compound  case  theory  remark  result
gaseous Rh(MeCp)(CO)⁺  doublet, cation of: carbonyl(methylcyclopentadienyl)rhodium  ωB97X-D3(BJ)  -  shortest Rh-C distance (center to ligand) 1.964 Å; longest Rh-C distance (center to ligand) 2.245 Å; C-Rh-MeCp angle 130 degrees
gaseous RhCp(CO)(SMe2)⁺  doublet, cation of: carbonyl(cyclopentadienyl)(dimethyl sulfide)rhodium  ωB97X-D3(BJ)  -  shortest Rh-C distance (center to ligand) 1.927 Å; longest Rh-C distance (center to ligand) 2.248 Å; Rh-S distance 2.327 Å; C-Rh-Cp angle 129 degrees; C-Rh-S angle 96 degrees; Cp-Rh-S angle 133 degrees
gaseous RhCp(SMe2)⁺  doublet, cation of: (cyclopentadienyl)(dimethyl sulfide)rhodium  ωB97X-D3(BJ)  -  shortest Rh-C distance (center to ligand) 2.132 Å; longest Rh-C distance (center to ligand) 2.241 Å; Rh-S distance 2.328 Å; Cp-Rh-S angle 131 degrees
Rh(111) under a methylated silica monolayer that faces it with 2 methyl groups and 2 hydroxyl groups per Si8O12 cell  representing a low-k dielectric  r2SCAN+rVV10  an idealized interface  shortest Rh-C distance 3.20 Å; shortest Rh-H distance 2.35 Å; shortest Rh-O distance 2.36 Å; shortest Rh-Si distance 3.87 Å; work function including the monolayer's own dipole 3.85 eV; Bader charge of the monolayer per cell -0.07 e
gaseous Rh(MeCp)(CO)2⁺  doublet, cation of: dicarbonyl(methylcyclopentadienyl)rhodium  ωB97X-D3(BJ)  -  shortest Rh-C distance (center to ligand) 1.959 Å; longest Rh-C distance (center to ligand) 2.260 Å; C-Rh-C angle 96 degrees; C-Rh-MeCp angle 130 degrees
gaseous RhCp(CO)(N2)  -  PBE0-D3(BJ)  -  shortest Rh-C distance (centre to ligand) 1.838 Å; longest Rh-C distance (centre to ligand) 2.286 Å; Rh-N distance (centre to ligand) 1.937 Å; intrinsic atomic orbital charge on the central Rh 0.53 e; Bader charge on the central Rh 0.52 e
gaseous RhCp(CO)(SMe2)  name: carbonyl(cyclopentadienyl)(dimethyl sulfide)rhodium  ωB97X-D3(BJ)  -  shortest Rh-C distance (center to ligand) 1.826 Å; longest Rh-C distance (center to ligand) 2.293 Å; Rh-S distance 2.273 Å; C-Rh-Cp angle 139 degrees; C-Rh-S angle 92 degrees; Cp-Rh-S angle 129 degrees
gaseous Rh(MeCp)(CO)2  name: dicarbonyl(methylcyclopentadienyl)rhodium  ωB97X-D3(BJ)  -  shortest Rh-C distance (center to ligand) 1.863 Å; longest Rh-C distance (center to ligand) 2.288 Å; C-Rh-C angle 91 degrees; smallest C-Rh-MeCp angle 134 degrees; largest C-Rh-MeCp angle 135 degrees